Computed values

Within r2SCAN+SOC, holes in Bi3AsTe6 in R3m (remark: The undoped crystal's own electrons and holes change the coefficient by 10 μV/K or more up to 10¹⁹ per cm³ at 300 K, up to 10²⁰ at 600 K and up to 10²⁰ at 900 K, and the second set's often at heavier doping and lower temperature too. Those values, of which some even have their sign reversed, hang on the gap, and on giving electrons and holes the same relaxation time. r2SCAN usually makes a gap too narrow. HSE06 gives these bands a gap of 0.07 eV) is found to have a Seebeck coefficient at 600 K and a carrier concentration of 1e+18 cm⁻³ of 13 μV K⁻¹, a Seebeck coefficient at 600 K and a carrier concentration of 1e+19 cm⁻³ of 62 μV K⁻¹ and a Seebeck coefficient at 600 K and a carrier concentration of 1e+21 cm⁻³ of 64 μV K⁻¹.